DFT results

crystal, space group, method, result
orthorhombic AlGeY, #63, r2SCAN, total magnetic moment per atom 0.00 μB/atom
orthorhombic Li2O5Si2, #37, DD-r2SCANH, "bandgap difference (lowest direct − fundamental, DD-r2SCANH) 0.12 eV"